Calculated properties

Calculations on cleavage through a sheet of Ag on Rh sites in the (111) plane of Rh [Fm-3m] (4.0 Ag per nm² or 1 per 4 primitive cells of the plane, neutral cell, cut between atomic planes 2.19 Å apart) with r2SCAN (remark: not checked against measurements; r2SCAN probably overstates the clean faces' magnetism) yield a change in rigid work of separation per Ag atom relative to the pure crystal of -0.84 eV, a critical cleavage stress σc for rigid separation of 30.1 GPa and a relative change in peak traction with respect to the pure crystal of -12.9 %.